When 6H-SiC (P63mc, No. 186) (at 12 GPa, started as P63mc (form 2)) is calculated with revTPSS, the enthalpy H with P63mc (form 1) taken as zero is 0.090 meV per atom.